When zinc blende Al0.75Sc0.25N with C on 4.17% of the anion sites and O on 4.17% of the anion sites (stress-free, one quasi-random Al36Sc12C2N44O2 cell) is calculated with r2SCAN+rVV10, the O effective coordination number is 3.8, the mean bond length of oxygen atoms is 1.984 Å, the C effective coordination number is 4.0 and the mean bond length of carbon atoms is 1.942 Å.
We ran rev-vdW-DF2 on adsorbed CH2OH on Ru(0001) with preadsorbed Cl at 5.9 atoms/nm² (1.02 nm² cell) and found that its shortest adsorbate-to-substrate C–Ru bond distance is 2.14 Å, its shortest adsorbate-to-substrate O–Ru bond distance is 2.16 Å, its internal C-H bond length of the adsorbate is 1.10 Å, its internal C-O bond length of the adsorbate is 1.47 Å and its internal O-H bond length of the adsorbate is 1.00 Å.
When the band of the antisymmetric deformation of CH3 bonded to N (4 modes per cell) at the reacting site after the step SiMe3(NMe2) → SiMe3* + NMe2* on bare Cu(110) (1.1 nm² cell) is calculated with r2SCAN+rVV10 (remark: such values missed their lab check in r2SCAN+rVV10; the product may have lower forms), the ω_harm (lowest mode of the band) is 1438 cm^-1 and the upper end of the band's harmonic frequency range is 1490 cm^-1.
When a Na-for-Zn substitution neighboring a N-for-O substitution in B4 zinc oxide (in its lowest form at each charge) is calculated with DD-r2SCAN (remark: not checked against measurements), the lowest principal value of the defect elastic dipole, q = +2, Fermi energy at the valence-band maximum (expansion positive) is 21.7 eV, the intermediate principal value of the elastic dipole tensor (positive = expansive) for charge state +2, Fermi level at the VBM is 23.4 eV and the highest principal component of the elastic dipole tensor, P_max (charge state +2, Fermi level at the valence band maximum, positive for expansion of the host) is 27.9 eV.
We ran HSE06 hybrid DFT on an Ag-for-Ga substitution in wurtzite gallium nitride (charge 0, spin 1, about Cs symmetry, nucleus: N with 3 Ga at 1.89 to 1.92 Å and 1 Ag at 2.13 Å, 3.49 Å from the atom with the most spin, mean of 2 alike) and found that its isotropic ¹⁴N hfcc is 4.94 MHz, its nitrogen-14 anisotropic hyperfine parameter (A∥ − a)/2 is 3.93 MHz, its quadrupolar coupling constant CQ for nitrogen-14 is -0.82 MHz, its electric field gradient asymmetry parameter is 0.73, its Voronoi atomic spin population ρ is 0.180 electrons and its s-projected spin magnetization within the atom's PAW sphere is 0.005 electrons.
When C on N's site next to Mg on Al's site in wurtzite AlN (P63mc) (charge 0, spin 1, about Cs symmetry, nucleus: N with 4 Al at 1.89 to 1.90 Å, 2.94 Å from the atom with the most spin) is calculated with HSE06 hybrid DFT (remark: the ground state is unsure), the ¹⁴N HFC principal value Aii (lowest in magnitude) is 1.16 MHz, the ¹⁴N principal hyperfine coupling constant (middle by magnitude) is 1.18 MHz, the ¹⁴N HFC tensor principal value of greatest magnitude is 4.81 MHz and the core-polarization correction to the ¹⁴N Fermi-contact hyperfine coupling is -1.06 MHz.
When the reaction Hf(CF3COO)3* + F* + CF3COOH(g) → Hf(CF3COO)4* + HF(g) at a top Hf atom (originally bonded to 6 F) on (100) HfF4 (1.52 nm² cell) is calculated with RPBE//r2SCAN+rVV10 (remark: not checked against measurements; a state may be metastable), the energy change on ligand uptake is 1.90 eV.
When the aqueous cleavage of the Si-P bond of SiH2(OH)-PH2 (a cluster model of phosphorus-doped silicon) by F⁻ with NH4⁺ (3 further explicit waters, etchant at 1 mol/L, its parts already together, associative path) is calculated with ωB97M-V/C-PCM//B3LYP-D4 (remark: this method missed its lab check), the largest free energy barrier at 25 °C measured from the reactants or any preceding minimum is 39.3 kJ/mol and the log10 k (Eyring, per bond, k in s⁻¹, 25 °C, 1 M preassociated etchant) is 5.9.